Calculated properties

Mo4Au2S9 in P2_1 by HSE06+D3 → calculated smallest valence-to-conduction band separation at the same k-point 1.37 eV, volumetric mass density 6.56 g/cm3, energy above the lowest-energy combination of other phases 58 meV per atom
Ni4ScGe in F-43m, (110) surface, without spin polarization by r2SCAN meta-GGA → E_surf 1.7 J/m^2
B2AsP in Pna21 by HSE06 hybrid DFT → calculated band-gap energy 1.8 eV
TiMoN2 in Pnma by DFT (PBEsol) → shear modulus 212 GPa, modulus of elasticity 525 GPa
Li2CaRh2Ga2 in R-3m, (0001) surface by r2SCAN+rVV10 → E_surf 0.6 J/m^2
Be10Au5Rh7 in R-3m, (0001) surface by RPBE → H adsorption energy (RPBE) -0.04 eV
HgBe4Te5 in P-4m2, (100) surface by r2SCAN+rVV10 → E_surf 0.5 J/m^2
MnNi2CdSn in P3m1 by r2SCAN meta-GGA → heat of formation -0.1 eV per atom